r2SCAN ΔSCF predicts that a Ge_Si-V_C pair in 4H-silicon carbide (No. 186) (4H polytype, charge +2, on the C site with 4 Si at 1.89 Å and the Si site with 4 C at 1.89 to 1.90 Å, atom: Ge with 3 C at 1.95 to 1.96 Å, part of the defect) (remark: such values missed their lab check) has a Ge 2p binding energy minus that of germanium substituting for silicon in charge state 0 of 0.82 eV, an initial-state component of the Ge 2p XPS chemical shift, referenced to germanium substituting for silicon in the 0 charge state of 1.16 eV and a final-state component of the Ge 2p CLS (vs. Ge_Si with q = 0) of -0.34 eV.

ωB97M-V/SMD//B3LYP-D4 predicts that aqueous SiCl2(OH)-Cl (before any attack on the bond shown by the dash) has a Si–Cl(leaving group) Wiberg bond index of 0.89, a central Si atomic charge (IAO) of 1.42 e, an IAO atomic charge on the departing Cl atom of -0.32 e, a highest occupied molecular orbital (HOMO) energy of -11.583 eV and an ε_LUMO (orbital may be diffuse) of 0.456 eV.

HSE06 hybrid DFT predicts that Zn2Lu (No. 74) (relaxed using the r2SCAN functional, a the shortest axis and c the longest) has a product of bulk resistivity and electron mean free path for current along a, with constant mean free path of 12.0 ×10⁻¹⁶ Ω m², a (ρ₀λ)_b, constant mean free path of 13.4 ×10⁻¹⁶ Ω m², a ρλ along the c axis at constant λ of 18.4 ×10⁻¹⁶ Ω m² and a product of bulk resistivity and electron mean free path ρ0λ (constant λ, conductivity averaged over directions) of 14.2 ×10⁻¹⁶ Ω m².

ωB97X-D3(BJ) gives gaseous Ir(acac)(C2H4) (name: (acetylacetonato)(ethylene)iridium) a shortest centre–ligand Ir–O bond distance of 1.945 angstrom, a longest centre–ligand distance r_max(Ir–O) of 2.036 angstrom, a center-to-ligand Ir-C separation of 2.081 angstrom, a smallest C2H4-Ir-O angle of 91 degrees, a largest C2H4-Ir-O angle of 175 degrees and a bond angle ∠(O–Ir–O) of 94 deg.